Computed values

At the r2SCAN level, a (100)-oriented film of CsAgBr2 (roughly 10 angstroms thick) shows an ionization energy of 5.6 eV.
According to PBEsol, substitutional strontium on the lanthanum site (Sr_La) in La3HfBi5 (P63/mcm) (1 of 12 replaced) has a substitution energy of 0.4 eV.